{"formula": "Mo18O49", "sg": "P2/m", "xc": "r²SCAN+U", "density [g/cm³]": 4.72, "decomposition energy (negative if stable) [meV per atom]": 31, "D(EF) [per eV per atom]": 0.09}
{"formula": "Sr2AgAuP2", "sg": "Pmma", "xc": "DFT-HSE06", "theoretical direct gap Eg^dir [eV]": 0.35}